Calculations on the etch step *InBr2 + Br2(g) → *InBr2-Br + Br (on 1 As), where Br is shared with In (Br2 splitting its Br-Br bond; once the site has reacted with 2 Br2) on bare InAs(110) (1.57 nm² cell) with r²SCAN+rVV10 yield a length of the newly formed In-Br bond in the product of 2.75 Å.